DFT results

Pt2Rh2CuAl3 (Pmmm), 1 + 1 superlattice by PBEsol+DMFT => long-time d-shell moment in the paramagnet (maximum over sites) 0.035 Bohr magnetons, largest instantaneous d-shell moment m_inst 1.117 Bohr magnetons, ratio of the quasiparticle effective mass to the band mass 1.047
Hf2Ru (P4/mmm) by PBEsol+DMFT => long-time d-shell moment in the paramagnet (maximum over sites) 0.000 Bohr magnetons, largest instantaneous d-shell moment m_inst 1.459 Bohr magnetons, ratio of the quasiparticle effective mass to the band mass 1.024
Zr2Fe7 (C2/m) by PBEsol+DMFT => long-time d-shell moment in the paramagnet (maximum over sites) 1.338 Bohr magnetons, largest instantaneous d-shell moment m_inst 2.168 Bohr magnetons, ratio of the quasiparticle effective mass to the band mass 2.617
MnVFeSi (Pmm2), 2 + 2 superlattice by PBEsol+DMFT => long-time d-shell moment in the paramagnet (maximum over sites) 2.000 Bohr magnetons, largest instantaneous d-shell moment m_inst 2.589 Bohr magnetons